Computed values

HSE06 predicts that a (110) slab of AuAg4 in #87 (4.5 Å film) has a computed Eg of 0.00 eV.